Simulation summary

According to r2SCAN+D3(BJ), niobium tungsten molybdenum sulfide (Nb2WMo2S10) in No. 8 has a formation energy of -1.14 eV/atom.
At the MACE-MPA-0 (machine-learned potential) level, ordered ZrPtTe0.5SSe2.5 in No. 6 (remark: doubtful: it includes the strain energy of another functional's geometry) shows a formation energy of -0.76 eV/atom.
At the HSE06 level, GaB4AsP3Sb in No. 1 shows a formation energy of -0.18 eV/atom.
According to r2SCAN, Nb2W3Si3C8 in No. 156 has a formation energy of 0.20 eV/atom.
According to MACE-MPA-0 (machine-learned potential), VPt8 intermetallic in No. 139 has a formation energy of -0.28 eV/atom.
According to HSE06, RuRhPtAl3 in Amm2 (remark: doubtful: it includes the strain energy of another functional's geometry) has a formation energy of -1.21 eV/atom.
At the PBEsol level, Sc3RhGa2 intermetallic in No. 123 shows a formation energy of -0.76 eV/atom.
According to r2SCAN, Cu2HgGeS3Se in No. 8 has a formation energy of -0.37 eV/atom.
According to r2SCAN, ordered MgS0.2Se0.8 in No. 44 has a formation energy of -1.50 eV/atom.
According to PET-OMat-S (machine-learned potential), ordered Rb0.25K0.75Na0.5Li0.5Te in No. 42 has a formation energy of -1.03 eV/atom.
At the MACE-MPA-0 (machine-learned potential) level, HfZrSn intermetallic in No. 129 shows a formation energy of -0.40 eV/atom.
At the r2SCAN level, Au2Cu3In intermetallic in No. 189 shows a formation energy of 0.00 eV/atom.
At the PBEsol level, ScPd5Ag2 in I4/mmm shows a formation energy of -0.45 eV/atom.
At the PBEsol level, Ca2RuCuO6 in R3 shows a formation energy of -1.78 eV/atom.
At the HSE06 level, Mg3Au2In intermetallic in No. 26 (remark: doubtful: it includes the strain energy of another functional's geometry) shows a formation energy of -0.43 eV/atom.
At the optB88-vdW level, HfTaSe2Te2 in No. 10 (remark: doubtful: it includes the strain energy of another functional's geometry) shows a formation energy of -0.85 eV/atom.